Simulation summary

Task: estimate the r²SCAN result for a Ga atom (neighbours O at 1.83, 1.89 and 1.93 Å; nearest metal Zn at 2.74 Å; 2.14 Å from the defect) with the most spin in its sphere at an O vacancy holding one H (charge 0; as H on metal; the missing O was bonded to 2 Ga and 1 Zn; nearest metals Zn at 1.7 Å, Ga at 2.1 Å, Ga at 2.1 Å, Ga at 3.4 Å and Zn at 3.4 Å) in amorphous Ga-Zn-O with Ga:Zn = 1:2 (remark: a learned potential made the glass; it may ionize in a larger cell; this form is never the stable one in HSE06).
Answer: site-projected s spin magnetisation (PAW sphere) 0.161 electrons, spin-up minus spin-down p occupancy of the atom's PAW sphere 0.114 electrons and d contribution to the atomic spin moment inside the PAW sphere 0.001 electrons

Task: estimate the ωB97M-V//r²SCAN+rVV10 result for the reaction Al* + 3 F* + CH3SH(g) → Al vacancy + AlF2(SCH3)(g) + HF(g) at a top Al atom (originally bonded to 3 O and 3 F) on fluorinated α-phase Al₂O₃(0001) with 15.3 F per square nanometre (1.37 nm² surface cell) (remark: r2SCAN+rVV10 missed its lab check on which materials etch).
Answer: overall reaction energy per atom removed 5.40 eV

Task: estimate the r²SCAN result for an O atom (bonded to 4 In; 3.72 Å from the defect) at interstitial H (charge -1; as H on metal; nearest metals In at 2.1 Å, In at 2.2 Å, In at 2.4 Å, In at 2.5 Å and In at 3.2 Å) in a-In₂O₃ (remark: not checked against measurements; a learned potential made the glass; usually not the lowest form at this charge; includes a lasting rearrangement of the glass; without the cell's charged background, about 0.2 eV higher per unit of positive charge; with the core hole its sign may differ).
Answer: O 1s XPS binding energy shift (initial-state approximation) referenced to the mean of all O sites in the defect-free film -0.15 eV and ΔEB(O 1s, initial state) with respect to the same site in the defect-free cell -0.14 eV

Task: estimate the r²SCAN ΔSCF on r²SCAN+rVV10 geometries result for an F atom (bonded to Ta of the surface) of adsorbed atomic F on distorted, bare (100) slab of cubic TaN (θ = 0.65 nm⁻²) (remark: its lab check passed, but had no case like this; the thin slab distorts; the surface is metastable, as it has a lower form; the slab is probably too thin, so it may be 0.4 eV off).
Answer: binding energy of the F 1s photoemission line (zero at the Fermi level, calibrated using one measured line) 684.34 eV

Task: estimate the rev-vdW-DF2//r²SCAN+rVV10 result for the reaction Mg* + 2 HCl(g) + en(g) → Mg vacancy holding 2 H + MgCl2(en)(g) (en = ethylenediamine) at a top Mg atom (originally bonded to 5 O) on bare MgO(100) (1.41 nm² cell) (remark: not checked against measurements).
Answer: overall reaction energy per atom removed -1.07 eV

Task: estimate the r²SCAN-D4/SMD//B3LYP-D4 result for the wet-etch step in which aqueous F⁻ breaks the Mo-O bond of the MoO₃ cluster model MoO₂(OH)-OMoO₂OH (1 further explicit water, [etchant] = 1 M, path with the metal binding the incoming group first) (remark: this method missed its lab check; the metal has fewer neighbors than in many solids, so may react far more easily than its film; the metal may hold too few waters; with so few waters the barrier may be far off; ωB97M-V's barriers on metals are below measured ones; forms with a further bridge, which can be much lower, were left out).
Answer: Gibbs free energy barrier at 25 °C (largest rise from the reactants or any preceding minimum) 25.6 kJ mol⁻¹ and log10 of the per-bond transition state theory rate in s⁻¹ at 25 °C in 1 M etchant 8.3

Task: estimate the HSE result for a pair made of a carbon atom occupying an oxygen lattice site and a lanthanum atom occupying a zirconium lattice site in monoclinic ZrO₂ (lowest formation energy configuration for each q) (remark: the supercell may bias an open shell's anisotropy; not checked against measurements).
Answer: slope of the defect formation energy versus biaxial strain in the (001) plane (tensile positive) for charge state 0 -216 meV/% and ∂E_form/∂ε for [100] uniaxial loading with free lateral relaxation, tensile strain positive, charge 0 -72 meV/%

Q: What does RPBE//r²SCAN+rVV10 give for the reaction Mg(C5H5)2(g) + H* → MgC5H5* + C5H6(g) (exchange with a surface group; the molecule's C atom bonds to the surface group's H atom, and the rest of the molecule stays on the surface) at a surface N atom on H-covered AlN(0001̄) surface (H adatoms at 0.75 per surface atom, 1.00 nm² cell) (remark: not checked against measurements; crowded by its periodic images)?
A: The ΔE‡ (largest minimum-to-saddle-point energy rise) is 1.44 eV, the ΔETS with reactants at infinite separation as reference is 1.63 eV, the ΔE‡_rev (adsorbed products) is 1.11 eV and the overall barrier height, largest energy difference between any state and a later, higher one, counting desorption is 1.63 eV.

Q: What does r²SCAN give for a Si dangling bond with three N back-bonds and added SH near the Si₃N₄ interface on the polar faces of GaN (Si₃N₄/GaN interface #2 (N-polar, (0001̄)), 5.1 Å on the amorphous Si₃N₄ side) (remark: one site in one model; a metastable level in HSE06; a lower structure may be missing; the passivant also bonds to other atoms; its rebonding leaves an atom further out short of a bond; the defect moves or rebonds away from this site; the carrier is trapped on other atoms nearby; its depth differs with its charge; the same calculation in HSE06 missed its lab check)?
A: The +2/+1 trap level above the GaN valence band edge is 1.97 eV.

Task: estimate the r²SCAN result for an O atom (bonded to 1 In and 2 Ga; 2.14 Å from the defect) at interstitial H (charge +1; as a hydroxyl; nearest metals Ga at 2.4 Å, Ga at 2.4 Å, Ga at 3.0 Å, Ga at 3.1 Å and In at 3.4 Å) in amorphous In-Ga-O with In:Ga = 1:2 (remark: not checked against measurements; a learned potential made the glass; without the cell's charged background, about 0.2 eV higher per unit of positive charge; with the core hole its sign may differ).
Answer: O 1s XPS binding energy shift (initial-state approximation) referenced to the mean of all O sites in the defect-free film -0.05 eV and ΔEB(O 1s, initial state) with respect to the same site in the defect-free cell 0.35 eV

Task: estimate the harmonic transition-state theory on rev-vdW-DF2 result for the reaction Mo(CH2CHCH2)Cp(CO)2* → Mo(cyclo[CCHCHCHCH])(CH2CHCH2)(CO)2* + H* on Mo(110) precovered with 9.1 NH per nm² (surface cell area 1.75 nm²) (remark: this method missed its lab check on clean surfaces' barriers; the layer has a lower arrangement that the search missed; the barrier may be too high, as the path starts above the reactants' lowest state; the layer rearranges into a higher form than its reference, and a lower one may exist; may be too fast, as any rise to the separated fragments isn't counted).
Answer: log10(kf/s⁻¹) at 200 °C -11.2, log10(kf/s⁻¹) at 300 °C -6.9, log10(kf/s⁻¹) at 400 °C -3.9 and log₁₀ of the reaction probability per gas-surface collision at 300 °C, without blocking by the layer -1.1

Q: What does r²SCAN-D4//ωB97X-D3(BJ) give for an intermediate of the gas-phase insertion WF6 + GeH2 → W(GeH2F)F5 (singlet, with both the old and the new bonds) (remark: not checked against measurements)?
A: The enthalpy at 298 K with respect to the infinitely separated reactants is -67.0 kJ mol⁻¹.

Q: What does rev-vdW-DF2 give for a vertical heterostructure of one GaSe monolayer on one polar α-In₂Se₃-type Ga₂Se₃ monolayer (commensurate 1×1 on 1×1 cell with the polar layer strained, on reversal of that layer's dipole to point toward GaSe instead of away) (remark: not checked against measurements; sensitive to the choice of valence shells)?
A: The change in total energy per unit area is 1.07 meV/Å².

Q: What does DD-PBE0 on HSE06 geometries give for interstitial silicon in 3C-SiC (3C polytype, charge +3, spin 1/2, about C3v symmetry, nucleus: Si with 4 C at 1.81 to 2.00 Å and 1 Si at 2.38 Å, 2.38 Å from the atom with the most spin, mean of 3 alike) (remark: the cell is far too small for this state)?
A: The net spin within the atom's Voronoi cell is 0.015 electrons.

Q: What does r²SCAN give for an O atom (bonded to 1 In and 3 Zn; 2.73 Å from the defect) at two interstitial H from a split H2 (charge 0; as one H on metal and a hydroxyl; the metals nearest to either H are Zn at 1.6 Å, Zn at 1.7 Å, Zn at 2.5 Å, Zn at 2.5 Å and In at 2.7 Å) in amorphous In-Zn-O with In:Zn = 1:3 (remark: such values missed their lab check; a learned potential made the glass; includes a lasting rearrangement of the glass)?
A: The nuclear quadrupole coupling constant C_Q of ¹⁷O is -1.07 MHz and the EFG asymmetry parameter η is 0.70.

Task: estimate the r²SCAN result for a Ga atom (bonded to 4 O; 3.05 Å from the defect) at an O vacancy holding one H (charge -1; as H on metal; the missing O was bonded to 3 Ga; nearest metals Ga at 1.7 Å, Ga at 1.7 Å, Ga at 2.0 Å, Ga at 3.3 Å and Ga at 3.3 Å) in amorphous Ga2O3 (remark: such values missed their lab check; a learned potential made the glass; metals trap two of the electrons; the sign means little, as η is near 1).
Answer: gallium-71 quadrupolar coupling C_Q -21.0 MHz and EFG asymmetry parameter η 0.90